{"formula": "a single Mo adatom at a B step (with a triangular microfacet) of Zr(0001)", "xc": "GGA-PBEsol", "remark": "the adatom is metastable, as it's lower once it enters or rearranges the surface", "first-neighbour Zr distance at the step foot [Å]": 2.46, "absolute value of the Hirshfeld magnetic moment at the step's foot [Bohr magnetons]": 0.00}